Computed values

formula, symmetry, system, functional, remark, result
"a-SiOCN (11 at.% H, Si40O40N18C10H14 supercell)", -, "one NO molecule, at one cell's lowest site, centred 2.82 Å from the nearest atom of the undisturbed glass, closest contact O to H 2.72 Å", r²SCAN on r²SCAN+rVV10 geometries, not checked against measurements; the glass is a bond-switching model; the search can miss sites where the gas takes an electron or reacts, "ΔE_sol (free gas → dissolved state, negative if exothermic) -0.12 eV"
Si46N32C26H28 model of a-SiCN:H at 21 at% H, -, "one CO molecule, at one cell's lowest site, centred 2.35 Å from the nearest atom of the undisturbed glass, closest contact C to H 2.28 Å", r²SCAN on r²SCAN+rVV10 geometries, "not checked against measurements; the glass is a bond-switching model; for the intact gas, which may also react with the glass", "ΔE_sol (free gas → dissolved state, negative if exothermic) 0.08 eV"
Mo, "Im-3m, #229", "S interstitial, most stable site, S next to 6 Mo, S taken from S2 gas", PBEsol on rescaled r²SCAN geometries, not checked against measurements, dissolution energy neglecting zero-point vibrations 2.90 eV; ΔE_sol (with r2SCAN ZPE correction) 2.96 eV
TiSi, Pnma, "N trapped at a vacancy of Si, N next to 5 Ti, including the vacancy's formation, N taken from NH3 with release of H2, removed Si referred to the pure element", r²SCAN+rVV10 on rescaled r²SCAN geometries, not checked against measurements, dissolution energy neglecting zero-point vibrations 1.64 eV; ΔE_sol (with r2SCAN ZPE correction) 1.20 eV
an extra Ti atom in amorphous Ta50N32O18, -, "relaxed from the largest voids, mean over sites", RPBE on r²SCAN geometries, not checked against measurements; a learned potential made the glass; the glass settled further at some sites, E_sol (ref. bulk Ti) -0.98 eV
Mo2N, "I41/amd, #141", Cu incorporated on the N sublattice, RPBE on r²SCAN geometries, "not checked against measurements; the host's order may not be its lowest; the perfect host can distort, which makes this less sure; the ideal crystal is unstable in this method", "defect formation energy of dissolved Cu, chemical potentials set by bulk Cu and N2 3.86 eV"
CoSi2, "Fm-3m, #225", Mg incorporated on the Si sublattice, RPBE on r²SCAN geometries, not checked against measurements, dissolution energy of Mg with elemental bulk Mg and Si as reference states 1.36 eV
TiSi2, "Fddd, #70", "Fe incorporated on the Ti sublattice, rich limits set by the pure elements or spontaneous vacancies, ignoring other compounds", optB86b-vdW on r²SCAN geometries, not checked against measurements, "defect formation energy of dissolved Fe, Ti-rich chemical potentials, bulk Fe reference 1.47 eV; defect formation energy of dissolved Fe, Si-rich chemical potentials, bulk Fe reference -0.18 eV"